GGA-PBEsol run on GeSi2O6 (C222) (remark: doubtful) finished: hole mass (harmonic mean over directions) = 3.229 m_e
PET-OMat-S (machine-learned potential) run on rhombohedral Ge2SSe (#166) finished: volume = 21.4 Å³/atom
GGA-PBEsol run on tetragonal RuSrBaO4 (#107), -3% biaxial strain in the (001) plane finished: strain normal to the (001) plane = 2.021 %
r²SCAN run on tetragonal BiNi2LaSi (#107) finished: volume = 19.3 Å³/atom